Formula	Symmetry	System	Theory	Remark	Result
a-InGaZnO (In:Ga:Zn = 3:2:1)	-	O atom (neighbours Ga at 1.82 Å (which has 4 O), Zn at 2.05 Å (4 O), Zn at 2.12 Å (5 O), In at 2.18 Å (5 O); 2.57 Å from the defect) at an O vacancy (charge 0; the missing O was bonded to 2 In and 1 Ga; nearest metals In at 1.7 Å, In at 1.8 Å, Ga at 2.4 Å, In at 3.0 Å and Ga at 3.4 Å)	r2SCAN with half a core hole	such values missed their lab check; a learned potential made the glass	shift of the onset of the O K-edge absorption (relative to the same atom without the defect) -0.59 eV; shift of the centroid of the O K-edge absorption (relative to the same atom without the defect) -0.27 eV
h-BN	P63/mmc	C on B's site next to interstitial H, at the measured lattice, charge 0, atom: N with 2 B at 1.44 Å and 1 C at 1.48 Å, 1.5 Å from the defect	r2SCAN ΔSCF	such values missed their lab check	core-level N 1s binding-energy shift (relative to the perfect crystal) 0.41 eV; initial-state part of the N 1s shift (relative to the perfect crystal) 0.53 eV; final-state (screening) part of the N 1s shift (relative to the perfect crystal) -0.12 eV
O vacancy with 2 N in place of 2 O beside it near the interface of SiO2 on the polar faces of GaN	-	a-SiO2/GaN(0001) Ga-face, interface 1, 0.7 Å into the a-SiO2	TASK	one site in one model; shallow levels aren't counted; involves a charge at which two N have bonded as N2 or its anion; the defect moves or rebonds away from this site; includes a wider rearrangement of the stack; its depth differs with its charge	stable charge with the Fermi level at the VBM of GaN 3 e; stable charge with the Fermi level at the CBM of GaN -1 e
tungsten mononitride	Pm-3m	S at a vacancy trap on the W sublattice, S at W vacancy, 3 W and 3 N neighbours, host N displaced off lattice sites, vacancy formation included, S from H2S releasing H2, elemental W reference	r2SCAN meta-GGA	not checked against measurements	solution energy (without zero-point energy) 3.54 eV; solution energy (with zero-point energy) 3.47 eV
OH-terminated α-cristobalite SiO2(101) bearing 4.9 single Si–OH groups per square nanometer	-	V atom (in C3H7O2V; bonded to 2 O, and to 2 O of the surface) of the adsorbed product of the step O-VO(OiPr)2* + H → O-VO(OiPr)* + iPrOH (earlier: VO(OiPr)3 binds at O-H and loses OiPr as iPrOH), coverage = 0.61/nm2	r2SCAN+rVV10	the product may have lower forms	shortest bond length V-O 1.58 Å; longest bond length V-O 1.85 Å; shortest bond length V-O (to the surface) 1.85 Å; longest bond length V-O (to the surface) 2.09 Å; height above the adsorbate-free surface's top heavy atom 0.9 Å
the gas-phase dissociative ionization e⁻ + CoCp(CO)(CNMe) → CoCp(CO) + CNMe⁺ + 2 e⁻	-	CNMe: methyl isocyanide	PBE0-D3(BJ)//ωB97X-D3(BJ)	not checked against measurements; the double hybrid and the other functionals disagree	thermochemical threshold energy at 0 K 12.53 eV
Rh(C2H4)2(C5H7O2) on O-precovered Rh(111) (7.6 O per nm²)	-	1.57 nm² cell, acac: acetylacetonate	rev-vdW-DF2	the layer has a lower arrangement that the search missed	longest Rh-C bond length within the adsorbate 2.16 Å; longest C-C bond length within the adsorbate 1.50 Å; Rh-O bond length within the adsorbate 2.03 Å; longest C-O bond length within the adsorbate 1.29 Å
TiO2:Lu,Ta (rutile, 1 Lu_Ti + 1 Ta_Ti in 16 f.u.)	-	lowest-energy config. found, stress = 0, SG Cm, ideal rutile axes, a ≤ b	DFT-LDA	not checked against measurements; the rutile cell can't hold a distortion that may lower it	lattice constant a 4.583 Å; lattice constant b 4.583 Å; lattice constant c 2.954 Å; volume per formula unit 31.03 Å³; largest deviation of a cell angle from 90° 0.3 degrees
fluorinated monoclinic HfO2(001), with 7.6 bridging F per nm²	-	F atom (bonded to Hf of the surface) of reacted MoF6 (split into F5Mo (on Hf and O) and F (on Hf)), coverage 0.95 per nm²	PBEsol ΔSCF on r2SCAN+rVV10 geometries	not checked against measurements; one of several forms of this termination; the surface is metastable, as it has a lower form; other products may be lower	core-level F 1s binding-energy shift (relative to F bonded to Mo in gaseous MoF6) -3.18 eV
short-circuited Rh(111)/Hf0.5Zr0.5O2(111)/Rh(111) capacitor with the film in the ferroelectric Pca2_1 phase	-	6 cation planes thick, ordered alloy, fcc Rh strained to fit the film, abrupt single-domain model, polarization counted from cubic fluorite, with 1 O added for each outermost cation at its top interface, polarized toward the top interface, planes counted from the interface that the polarization points away from	r2SCAN+rVV10	not checked against measurements	out-of-plane polar cation-anion offset in cation plane 1 0.17 Å; out-of-plane polar cation-anion offset in cation plane 2 0.21 Å; out-of-plane polar cation-anion offset in cation plane 3 0.20 Å; out-of-plane polar cation-anion offset in cation plane 4 0.20 Å; out-of-plane polar cation-anion offset in cation plane 5 0.20 Å; out-of-plane polar cation-anion offset in cation plane 6 0.21 Å
4H-SiC	P63mc	Sc on Si's site next to Si on C's site, 4H polytype, charge 0, spin 1/2, on the quasi-cubic site of C and the quasi-cubic site of Si, about C3v symmetry, nucleus: Si with 3 Si at 2.17 to 2.18 Å and 1 Sc at 2.53 Å, part of the defect and with the most spin	DD-PBE0 on HSE06 geometries	the isotropic part lacks core polarization	isotropic ²⁹Si hyperfine coupling a -123 MHz; axial ²⁹Si hyperfine coupling b (A∥ = a + 2b) -64.0 MHz
lone Pt adatom on 1.5% biaxially compressed Cu(110)	-	-	r2SCAN+rVV10	not checked against measurements	hopping diffusion barrier in the easiest direction 0.502 eV; hopping diffusion barrier in the second easiest direction 2.127 eV; barrier for exchange with a surface atom 0.246 eV